Calculated properties

With r2SCAN + one-dimensional multiphonon theory with HSE06 coupling, we obtain for the Li(i)-Sr(Hf) associate in monoclinic HfO2 (space group P21/c, no. 14) (total spin moment of 1 μB in the 0 charge state and 0 μB in the -1 charge state, with a metastable structure in the -1 charge state) (remark: one charge is never the lowest (negative U); the host also self-traps holes; from an extrapolated curve; such values missed their lab check badly, and real capture can be far faster) a direct MPE hole capture cross section at room temperature (initial charge -1) of 4.7e-16 cm².
With DD-r2SCAN + one-dimensional multiphonon theory with HSE06 coupling, we obtain for the V(Ga)-W(In) associate in GaInO4Zn (space group P2/m, no. 10) (cation-ordered model, 6-fold O-coordinated In site, mean neighbour distance 2.19 Å, spin moment 2 μB at charge +2 and 1 μB at charge +1) (remark: from an extrapolated curve; other routes probably dominate; such values missed their lab check badly, and real capture can be far faster) a σ_n (direct multiphonon, 300 K, q = +2) of 3.8e-19 cm².
Calculations on the V(O)-In(Zn) associate in wurtzite OZn (spin magnetic moments of 1 and 0 μB in charge states +2 and +1, respectively) with r2SCAN + one-dimensional multiphonon theory with HSE06 coupling (remark: one charge is never the lowest (negative U); the pair isn't bound at some charges; one charge would lose its carrier to a band; other routes probably dominate; such values missed their lab check badly, and real capture can be far faster) yield a σ_n (direct multiphonon, 300 K, q = +2) of 1.6e-14 cm².
Calculations on a Ni(i) center in α-Al2O3 (space group R-3c, no. 167) (spin magnetic moments of 0 and 1 μB in charge states 0 and -1, respectively) with HISS + one-dimensional multiphonon theory with HSE06 coupling (remark: one charge is never the lowest (negative U); from an extrapolated curve; such values missed their lab check badly, and real capture can be far faster) yield a σ_n (direct multiphonon, 300 K, q = 0) of 2.7e-17 cm².
Calculations on an Ag(Ga) center in cubic AsGa (spin magnetic moments of 2 and 1 μB in charge states 0 and -1, respectively) with r2SCAN + one-dimensional multiphonon theory with HSE06 coupling (remark: the carrier changes its orbital on the way; from an extrapolated curve; other routes probably dominate; such values missed their lab check badly, and real capture can be far faster) yield a direct MPE hole capture cross section at room temperature (initial charge -1) of 5.2e-15 cm².
Calculations on Pt on Ti's site in rutile TiO2 (space group P42/mnm) (net spin 1 μB at charge -1 and 0 μB at charge -2) with HISS + one-dimensional multiphonon theory with HSE06 coupling (remark: the spin is unsure; a lower electronic state was found; depends on the cell's size; such values missed their lab check badly, and real capture can be far faster) yield a σ_n (direct multiphonon, 300 K, q = -1) of 5e-17 cm².
Calculations on the Zn(Si)-Sn(Si) associate in Si-I (spin magnetic moments of 1 and 0 μB in charge states -1 and -2, respectively) with HISS + one-dimensional multiphonon theory with HSE06 coupling (remark: such values missed their lab check badly, and real capture can be far faster) yield a σ_n (direct multiphonon, 300 K, q = -1) of 1.1e-17 cm².
Calculations on the V(N)-C(N) associate in beta-N4Si3 (3-fold Si-coordinated N site (mean distance 1.73 Å) and 3-fold Si-coordinated N site (mean distance 1.74 Å), total magnetic moment 1 μB for q = -1 and 0 μB for q = -2, metastable configuration for q = -2) with DD-r2SCAN + one-dimensional multiphonon theory with HSE06 coupling (remark: the pair isn't bound at some charges; depends on where the coupling is taken; such values missed their lab check badly, and real capture can be far faster) yield a σ_n (direct multiphonon, 300 K, q = -1) of 2.4e-21 cm².
With DD-r2SCAN + one-dimensional multiphonon theory with HSE06 coupling, we obtain for an O(i) center in rutile O2Sn (spin magnetic moments of 1 and 0 μB in charge states +1 and 0, respectively) (remark: the carrier changes its orbital on the way; from an extrapolated curve; other routes probably dominate; such values missed their lab check badly, and real capture can be far faster) a direct MPE hole capture cross section at room temperature (initial charge 0) of 8.2e-19 cm².
Calculations on the H(i)-As(Si) associate in 4H-CSi (k-type Si site, M = 1 μB (q = +1), M = 0 μB (q = 0), metastable structure at q = +1) with r2SCAN + one-dimensional multiphonon theory with HSE06 coupling (remark: one charge is never the lowest (negative U); such values missed their lab check badly, and real capture can be far faster) yield a direct MPE hole capture cross section at room temperature (initial charge 0) of 1.4e-16 cm².
With HISS + one-dimensional multiphonon theory with HSE06 coupling, we obtain for Pd on Zr's site in monoclinic ZrO2 (space group P21/c) (net spin 0 μB at charge 0 and 1 μB at charge -1) (remark: the host also self-traps holes; other routes probably dominate; such values missed their lab check badly, and real capture can be far faster) a direct MPE hole capture cross section at room temperature (initial charge -1) of 1.5e-19 cm².
Calculations on the C(Si)-Al(Si) associate in alpha-quartz O2Si (spin magnetic moments of 1 and 0 μB in charge states 0 and -1, respectively) with DD-r2SCAN + one-dimensional multiphonon theory with HSE06 coupling (remark: the carrier changes its orbital on the way; one vibration describes it poorly; from an extrapolated curve; other routes probably dominate; such values missed their lab check badly, and real capture can be far faster) yield a direct MPE hole capture cross section at room temperature (initial charge -1) of 3.7e-16 cm².
Calculations on the H(i)-P(N) associate in wurtzite GaN (space group P63mc, no. 186) (total spin moment of 1 μB in the 0 charge state and 0 μB in the -1 charge state, with a metastable structure in the -1 charge state) with r2SCAN + one-dimensional multiphonon theory with HSE06 coupling (remark: one charge is never the lowest (negative U); such values missed their lab check badly, and real capture can be far faster) yield a σ_n (direct multiphonon, 300 K, q = 0) of 2.9e-16 cm².